PtSSe/SnS2 van der Waals bilayer sliding from AbC AcB to AbC BaC stacking, upper PtSSe layer with Se facing SnS2, S facing vacuum and Pt in between, site order bottom to top, uppercase = anion, coherently strained layers
functional: HSE06-D3(BJ) on r²SCAN+rVV10 geometries
remark: not checked against measurements
change in the electrostatic potential step (vacuum above minus below): -126.1 mV
switchable 2D polarization (half the magnitude of the change in the vertical dipole per area): 0.558 pC/m